crystal & space group & case & theory & remark & result \\
\hline
cubic WAg & Pm3̄m, cubic & 12 GPa & MACE-MPA-0 (machine-learned potential) & without LO-TO splitting & top optical phonon 177 cm-1 \\
tetragonal Al₄P₃Bi & I4̄2m, tetragonal & - & SOGGA11 & - & lowest optical phonon at the zone centre (negative if imaginary) 70.26 cm⁻¹ \\
tetragonal LaYO₂Te & I4mm, tetragonal & -2.4% (001) biaxial strain & hybrid DFT (HSE06) & - & strain normal to the (001) plane 1.591 % \\
trigonal Co₇SnAl₄ & P3̄m1, trigonal & - & SevenNet-l3i5 (machine-learned potential) & - & bulk modulus 164 GPa \\